{"compound": "a-InGaZnO4 at a low density of 5.53 g/cm³", "system": "O atom (neighbours Ga at 1.82 Å (which has 4 O), In at 2.05 Å (5 O), In at 2.25 Å (4 O); 3.21 Å from the defect) at an O vacancy holding one H (charge -1; as H on metal; the missing O was bonded to 2 In and 1 Ga; nearest metals In at 1.9 Å, Ga at 1.9 Å, In at 2.1 Å, Zn at 3.9 Å and Zn at 3.9 Å)", "method": "HSE06 ΔSCF on r2SCAN geometries", "remark": "not checked against measurements; a learned potential made the glass; metals trap two of the electrons, and in HSE06 such forms are almost never as stable as charge +1; without the cell's charged background, about 0.2 eV higher per unit of positive charge", "oxygen 1s core-level binding energy minus its mean value in the film without defects [eV]": -0.71}